Within r²SCAN, Al₆PtCa [P4/mmm] is found to have a states at the Fermi level of 0.31 per eV per atom.
Within r²SCAN, NbVPd6 [P4/mmm] is found to have a states at the Fermi level of 0.36 per eV per atom.
Ti2NiIrCu2Ga2 [P-4m2] was studied in r²SCAN, where its states at the Fermi level equals 0.62 per eV per atom.
CaScPt2Ga4 [Amm2] was studied in r²SCAN, where its states at the Fermi level equals 0.42 per eV per atom.
Ga₃PdLa [I4mm] was studied in r²SCAN, where its states at the Fermi level equals 0.41 per eV per atom.
Within r²SCAN, GaZn₂SrGe [Imm2] is found to have a states at the Fermi level of 0.20 per eV per atom.
Within r²SCAN, Al₃Hf₂Sc [Imma] is found to have a states at the Fermi level of 0.69 per eV per atom.
MnNb₄Si₃ [I4/mcm] was studied in r²SCAN, where its states at the Fermi level equals 0.31 per eV per atom.
Sn₂Au₉Sr₃ [Immm] was studied in r²SCAN, where its states at the Fermi level equals 0.29 per eV per atom.
Within r²SCAN, Ga₃InPt₄Sr₂ [P4̄m2] is found to have a states at the Fermi level of 0.44 per eV per atom.
RuNi₂La₂ [C2/c] was studied in r²SCAN, where its states at the Fermi level equals 0.89 per eV per atom.
Within r²SCAN, GaPdMg₆Ba₂ [R3̄m] is found to have a states at the Fermi level of 0.44 per eV per atom.